the gas-phase dissociative electron attachment e⁻ + LaCl3(AsH3) → LaCl2(AsH3) + Cl⁻ | B2GP-PLYP-D3(BJ)//ωB97X-D3(BJ) (remark: not checked against measurements) | thermochemical threshold energy at 0 K: 2.08 eV
c-boron nitride, V_N–V_B center, charge +2, spin 1, about C3v symmetry, nucleus: B with 4 N at 1.56 to 1.57 Å, 3.86 Å from the atom with the most spin, mean of 6 alike | r²SCAN on HSE06 geometries | quadrupole coupling eQVzz/h of ¹¹B: 0.08 MHz | net spin on the atom (in its Voronoi cell): 0.004 electrons
Si–N bond cleavage in the silicon nitride cluster model Si(NHSiH3)2F-NHSiH3 by HF with H3PO4 in aqueous solution, 3 extra explicit H2O, [preassociated etchant] = 1 M, associative mechanism | ωB97M-V/C-PCM//B3LYP-D4 (remark: this method missed its lab check) | Gibbs energy of the third intermediate relative to the separated reactants (adduct, 25 °C): -14.0 kJ/mol | Gibbs energy of the fourth transition state relative to the separated reactants (2 H transfers, 25 °C): 2.9 kJ/mol | Gibbs energy of the fourth intermediate relative to the separated reactants (adduct, 25 °C): -40.0 kJ/mol | Gibbs energy of the fifth transition state relative to the separated reactants (Si-N breaks, 25 °C): -3.8 kJ/mol | Gibbs energy of the product complex relative to the separated reactants (25 °C): -41.7 kJ/mol
coherent epitaxial Nb film on Al(111), 2 monolayers | r²SCAN+rVV10 | work function: 4.94 eV | shortest distance from the first layer to substrate Al: 2.85 Å | magnitude of the top layer's Hirshfeld spin moment per atom: 0.00 μB | top layer's d-band centre relative to the Fermi level: 0.88 eV
non-crystalline In–Ga–Zn oxide with [In]:[Ga]:[Zn] = 3:1:2, Ga atom (bonded to 5 O; 3.18 Å from the defect) at an O vacancy holding two H (charge +2; as one H on metal and a hydroxyl; the missing O was bonded to 2 In and 1 Ga; nearest metals In at 2.1 Å, In at 2.4 Å, Ga at 2.4 Å, Ga at 3.2 Å and Zn at 3.5 Å) | DFT-r2SCAN (remark: not checked against measurements; a learned potential made the glass; without the cell's charged background, about 0.2 eV higher per unit of positive charge; with the core hole its sign may differ) | initial-state Ga 1s binding-energy shift (relative to its element's mean in the defect-free film): 0.33 eV | initial-state Ga 1s binding-energy shift (relative to the same atom without the defect): 0.02 eV
gas-phase ion-pair formation e⁻ + NiCl2(NCMe) → NiCl2⁻ + MeCN⁺ + e⁻, NCMe: acetonitrile | B2GP-PLYP-D3(BJ)//ωB97X-D3(BJ) (remark: not checked against measurements) | thermochemical threshold energy at 0 K: 9.63 eV
tetragonal (P42/nmc) HfO2 with La on 12.5% of the cation sites and compensating vacancies on 3.12% of the O sites, with the dopants clustered on neighbouring sites, stress-free, Hf28La4O62 cell | DFT-r2SCAN (remark: the same calculation in r2SCAN+rVV10 missed its lab check; the tetragonal cell is distorted, and is tetragonal only on average) | mean static permittivity (at fixed strain): 29.0 | lowest principal static permittivity (at fixed strain): 23.3 | middle principal static permittivity (at fixed strain): 28.7 | highest principal static permittivity (at fixed strain): 35.1
cleavage of the Si–N bond in the silicon nitride model cluster SiF3-N(SiH3)2 by aqueous HF2⁻ in the presence of NH4⁺, 3 extra explicit H2O, [preassociated etchant] = 1 M, associative mechanism | PBE0-D3(BJ)/SMD//B3LYP-D4 (remark: this method missed its lab check; in ωB97M-V/SMD it lies below a neighboring minimum, so is no barrier from that side) | Gibbs energy of the first transition state relative to the separated reactants (Si-F forms, 25 °C): 36.5 kJ/mol
the aqueous cleavage of the Si-Si bond of SiH(OH)-SiH2 in the ring SiH(OH)(SiH2)4 (a cluster model of amorphous silicon) by F⁻, 3 further explicit waters, etchant at 1 mol/L, associative path | ωB97M-V/SMD//B3LYP-D4 (remark: this method missed its lab check; the change with temperature is unreliable) | Gibbs energy barrier at 80 °C (largest rise from the reactants or any minimum reached first): 47.9 kJ/mol | log10 of the Eyring rate per bond in s⁻¹ (80 °C, 1 mol/L of etchant): 5.8
the aqueous reaction CH3C(O)OOH + SiHF3 → CH3COOH + SiF3(OH), undissociated molecules at 1 mol/L in pure water, no explicit solvent | LC-ωPBE-D3(BJ)/SMD//B3LYP-D4 (remark: checked against only a few measurements) | Gibbs energy of reaction at 25 °C: -447.3 kJ/mol
elementary step Si3H8* → SiH3SiH2SiH2* + H* at the Ni/Si-terminated (111) surface of NiSi | rev-vdW-DF2 (remark: not checked against measurements) | reaction energy (each species adsorbed separately): -1.22 eV
a-SiO2 with a surface OH coverage of 4.1 per nm², reaction O-H* + MoCl5 → O-MoCl4* + HCl at a full inhibitor layer of 1,3-diisopropylimidazol-2-ylidene (bound by IiPr + H* → C9H17N2*; 0.7 per nm²), A = 1.45 nm², P = 10 Pa | transition-state theory on HSE06-D3(BJ)//r²SCAN+rVV10 (remark: not checked against measurements; an unconfirmed saddle; one patch of a glass that a learned potential made; the slab has a lower form; with estimated vibrations) | Arrhenius activation energy of the reaction from the adsorbed state (400 °C): 1.99 eV | log10 of the rate constant of the reaction from the adsorbed state in s⁻¹ (400 °C): -1.7 | log10 of the reverse rate constant in s⁻¹ (400 °C): 2.2 | log10 of the reaction probability per collision (400 °C): -3.1
OH/H-terminated Si0.5Ge0.5(100) (OH on Si and H on Ge in each dimer, alternating sides of the row), etch step (*Ge)(*GeH)(*Si)Si(OH) + H2O(g) → (*Ge)(*Si)Si(OH)2 + *GeH2 (H2O breaking the Si-Ge dimer bond), Si site with initial bond lengths Si–O 1.66 Å, Si–Si 2.36 Å, Si–Ge 2.40 and 2.46 Å, cleavage of the 2.46 Å bond, 1.22 nm² surface cell | r²SCAN+rVV10 (remark: this method missed its lab check on barriers; one random arrangement of the alloy) | activation barrier (from the adsorbed state): 1.36 eV | transition-state energy (relative to the separated reactants): 0.68 eV | reverse barrier: 1.73 eV
m-phase Hf0.5Zr0.5O2 (P21/c) with a tellurium content of 12.5% of all cations, fully relaxed Hf14Zr14Te4O64 supercell, one special quasi-random structure | r²SCAN+rVV10 | density: 7.761 g/cm³ | effective polar phonon frequency: 314 cm-1
PO* → O* + P* on Ir(211) | harmonic transition-state theory on optB88-vdW//rev-vdW-DF2 (remark: the same calculation in rev-vdW-DF2 missed its lab check on barriers) | log10 of the forward rate constant in s⁻¹ (200 °C): 4.9 | log10 of the forward rate constant in s⁻¹ (300 °C): 6.2 | log10 of the forward rate constant in s⁻¹ (400 °C): 7.2 | log10 of the backward rate constant in s⁻¹ (300 °C, per site at unit coverages): 2.7
hydroxylated rutile SnO2(110) with terminal OH at 4.7 nm⁻² and bridging OH at 4.7 nm⁻², reaction O-H* + O-GaMe2* → (O)2GaMe* + CH4 (later ligand exchange; following O-H* + GaMe3 → O-GaMe2* + CH4; the grafted Ga is bonded to one O and one OH of the surface), 1.29 nm² simulation cell | rev-vdW-DF2//r²SCAN+rVV10 (remark: not checked against measurements; sensitive to the slab's thickness) | reaction energy (to the separated products, at the best site found): 0.18 eV
bare Au(111), ordered monolayer of the phosphonic acid C10H6F17O3P (R-PO(OH)2 → RPO3H* + ½ H2, R = 1H,1H,2H,2H-perfluorodecyl), 2.29 molecules per nm², 1 per cell | r²SCAN+rVV10 on rev-vdW-DF2 geometries (remark: this kind of calculation missed its lab check; such changes were mostly too negative; without the herringbone reconstruction) | change in work function on coating: 0.78 eV
Ce-doped t-ZrO2 (P42/nmc) at 6.25% of cation sites, with dopants filling successive neighbouring cation planes perpendicular to the polar-phase b axis, unstrained Zr30Ce2O64 supercell | r²SCAN+rVV10 | shortest edge of the pseudocubic cell: 5.104 Å | middle edge of the pseudocubic cell: 5.104 Å | longest edge of the pseudocubic cell: 5.217 Å
non-crystalline In–Ga–Zn oxide with [In]:[Ga]:[Zn] = 4:1:1, O atom (bonded to 1 In and 2 Zn at 1.82 to 2.06 Å), quenched, defect-free, sample ID 2 | HSE06 on r²SCAN geometries (remark: such values missed their lab check; a learned potential made the glass) | quadrupole coupling C_Q of ¹⁷O: 3.92 MHz
monoclinic (P21/c) HfO2 with La on 12.5% of the cation sites and Nb on 12.5% of the cation sites, stress-free, one quasi-random Hf24La4Nb4O64 cell | r²SCAN+rVV10 | mean Born effective charge of La: 4.29 e | mean Born effective charge of Hf: 5.21 e | mean Born effective charge of Nb: 6.15 e | mean Born effective charge of O: -2.61 e
gas-phase oxidative addition RhCp(CO) + CH4 → RhH(CH3)Cp(CO) | transition-state theory with Eckart tunneling on ωB97M-V//ωB97X-D3(BJ) (remark: this method missed its lab check on rates; overstated, as the saddle lies below the reactants; may be far slower at low pressure) | log10 of the rate constant in cm³ molecule⁻¹ s⁻¹ (100 °C, high-pressure limit): -10.2 | log10 of the rate constant in cm³ molecule⁻¹ s⁻¹ (200 °C, high-pressure limit): -10.8 | log10 of the rate constant in cm³ molecule⁻¹ s⁻¹ (300 °C, high-pressure limit): -11.1 | log10 of the rate constant in cm³ molecule⁻¹ s⁻¹ (400 °C, high-pressure limit): -11.4
a-InZnO (In:Zn = 1:1), In atom (bonded to 6 O at 2.13 to 2.50 Å), quenched, defect-free, sample ID 1 | DFT-r2SCAN (remark: such values missed their lab check, which had only other elements; a learned potential made the glass) | quadrupole coupling C_Q of ¹¹⁵In: -129 MHz | field-gradient asymmetry η: 0.64
polar Pca21 ZrO2 containing 6.25 Y atoms per 100 cation sites and 1.56 compensating vacancies per 100 O sites (dopants successively filling adjacent cation sheets normal to [001]), Zr30Y2O63 simulation cell under stress-free conditions, homogeneous 180° switching through the Pbcm structure with oxygen crossing the metal-atom planes | r²SCAN+rVV10 | mean travel of the anions relative to the cations: 0.775 Å | effective charge of an anion over its travel: -1.99 e
the second transition state in the aqueous oxidation of the Si-Si bond of Si(OSiH3)2(SiH3)-SiH3 (a cluster model of silicon under its native oxide) by peracetic acid, 3 further explicit waters, etchant at 1 mol/L, multistep oxidation; at this point: Si-O forms, Si-Si breaks and O-O breaks | B3LYP-D4/C-PCM | Si-Si distance (bond to the leaving group): 2.425 Å | magnitude of the imaginary frequency: 440 cm-1